Formula; Space group; Functional; Mean Bader basin volume (Ni) [Å³]; Mean Bader basin volume (Mn) [Å³]; Mean Bader basin volume (Nb) [Å³]; Mean Bader basin volume (P) [Å³]; Mean Bader basin volume (O) [Å³]
Ni3Mn2Nb(PO4)6; P1; r2SCAN+U; 8.5; 9.5; 9.0; 2.9; 14.9